* InCuNi2 (space group P4/mmm, #123): revTPSS density of states within about 0.2 eV of the Fermi level 0.362 states/eV per atom, mean Fermi velocity 4.337 10⁵ m/s